Computed values

Crystal, Space group, Case, Functional, Remark, Result
cation-ordered orthorhombic ZnTiN₂, -, -, PET-OMAD-S (machine-learned potential), -, volume 11.8 Å³/atom
Ta₃NbO₁₀, No. 1, "neutral vacant O site (site 1 of 10), 28 atoms per supercell, pure elements as reference", LDA, doubtful: it includes the strain energy of another functional's geometry, formation energy 7.10 eV
ZrIn2Al, I4/mmm, "Si substituting for Al, 1 in 9", HSE06, -, substitution energy 0.07 eV
La₂Rh₂Au, No. 65, "(110) surface, film 11.4 angstroms in thickness", MGGAC, -, work function 2.60 eV
Ga₄Al₄As₇Sb, No. 8, "neutral vacant As site (site 3 of 7), 32 atoms per supercell, pure elements as reference", LDA, doubtful: it includes the strain energy of another functional's geometry, formation energy 3.68 eV
SrSnS₃, No. 148, "(112̄0) surface, film 6.8 angstroms in thickness", HSEsol, -, ionization potential 6.43 eV
As₅Te₇I, No. 1, -, HSE06+D3(BJ), -, calculated widest gap near the Fermi level 0.607 eV; calculated gap between filled and empty levels 0.607 eV
YAlSi₂, No. 164, "neutral vacant Si site (4-fold site), 32 atoms per supercell, pure elements as reference", PET-MAD-S 1.6 (machine-learned potential), -, formation energy 1.34 eV
TiVSi4, C2/m, -, GGA-PBEsol, -, bulk modulus 151 GPa
SrIrCoO₆, No. 149, "(112̄0) surface, film 5.1 angstroms in thickness", LDA, -, calculated band gap 0.25 eV
RhCo₆Pt, No. 123, "neutral vacant Rh site, 32 atoms per supercell, pure elements as reference", GGA-PBEsol, -, formation energy 2.10 eV
MnCu₄In, No. 186, "(101̄0) surface, film 4.2 angstroms in thickness", GGA-PBEsol, -, density of states within about 0.2 eV of the Fermi level 0.575 states/eV per atom; spin polarisation near the Fermi level -21.58 %
NaLiScSbS4, P2/m, -, TM, -, electron effective mass 0.76 m_e
Pd₅Sn, No. 65, -, HISS, -, density of states within about 0.2 eV of the Fermi level 0.266 states/eV per atom
Ca2NbN3, C2/c, "(001) surface, 10.5 Å film", HSE06, -, electron affinity 1.52 eV
NiGeO₃, No. 148, -, HSE03, -, largest spin moment on one atom 1.743 μB
ZrFeRhGa, F-43m, "(110) surface, 4.3 Å film", GGA-PBEsol, -, density of states within about 0.2 eV of the Fermi level 1.014 states/eV per atom; spin polarisation near the Fermi level -58.06 %; largest spin moment on one atom 1.453 μB
CaMn₂SnO₆, No. 146, "Mg replacing Mn (site 2 of 2), substituted fraction x = 1/8", r²SCAN, -, net spin moment of the cell 27 μB; largest spin moment on one atom 4.091 μB
CoCu, No. 129, -, GGA-PBEsol, -, lowest optical phonon at the zone centre (negative if imaginary) 146.8 cm⁻¹
Ta₂Nb₆AsP₇, No. 6, "neutral vacant P site (site 1 of 7), 32 atoms per supercell, pure elements as reference", SevenNet-0 (machine-learned potential), -, formation energy 2.84 eV
CaNiPN, -, "(100) film, about 7 Å thick (on the ordered crystal's own axes), with Cd for the outermost Ca", r²SCAN, -, work function 4.27 eV
Ba2LaO3, -, "(001) film, about 12 Å thick (on the ordered crystal's own axes), with Sr for the outermost Ba", BLYP, -, density of states within about 0.2 eV of the Fermi level 0.366 states/eV per atom
TiV6Mn2, C2/m, -, HSE06, doubtful: it includes the strain energy of another functional's geometry, formation energy 0.18 eV/atom
Ca₂BiAsO₆, No. 36, -, HSE06, -, calculated band gap 4.49 eV